Simulation summary

- amorphous HfO2 with 6.7 F per nm², reaction HfCl4 → HfCl3* + Cl*, 1.19 nm² cell: HSE06-D3(BJ)//r2SCAN+rVV10 (remark: r2SCAN+rVV10 missed its lab check on barriers; a lower path may exist; an unconfirmed saddle; one patch of a glass that a learned potential made; the saddle may be that of another motion; the slab has a lower form) ΔETS (vs. separated reactants) -1.50 eV